DFT results

Sc2VPO8 (space group I-4m2), at 3 GPa; r2SCAN meta-GGA; V/N 11.0 Å³/atom